* BaMn(SO4)2 (#148): HSE maximum absolute site-projected moment within Mn spheres 4.33 Bohr magnetons
* Cm2O3 (P-3m1): HSE theoretical energy gap 4.31 eV
* SrAg2F11 (#140): HSE maximum absolute site-projected moment within F spheres 0.40 Bohr magnetons, maximum absolute site-projected moment within Ag spheres 0.12 Bohr magnetons
* CsEuZnSe3 (#63): r2SCAN+rVV10 EFG tensor eigenvalue Vzz for Cs 4.69 ×10²¹ V/m², EFG asymmetry (Cs) 0.67, absolute value of the nuclear quadrupole coupling constant of cesium 0.389 MHz, position of the highest-frequency peak in the cesium NQR spectrum 0.079 MHz, EFG tensor eigenvalue Vzz for Zn -3.73 ×10²¹ V/m², EFG asymmetry (Zn) 0.10
* Mn3Rh3Se8 (#166): r²SCAN Mn-3d N(EF) per eV per Mn atom 0.30, Rh-4d N(EF) per eV per Rh atom 0.10, Se-4p N(EF) per eV per Se atom 0.22
* MnP-type PdSi (Pnma): r²SCAN average Bader charge of Pd -0.62 e, average Bader charge of Si 0.62 e
* Tl4Y3NpS8 (R-3m): r2SCAN+rVV10 average Bader charge of Tl 0.61 e, average Bader charge of Y 2.01 e, average Bader charge of Np 1.88 e, average Bader charge of S -1.29 e
* MgNiAs2O7 (#14): r2SCAN+U splitting between the top valence band and the next same-spin band 0.00 eV